First-principles data

crystal & symmetry & method & D(E) averaged from about 0.2 eV below to about 0.2 eV above E_F [states/eV per atom] \\
\hline
Hf2Rh & P-3m1, #164 & optB88-vdW & 1.414 \\
PtCu4 & I4/m, #87 & r²SCAN+rVV10 & 0.306 \\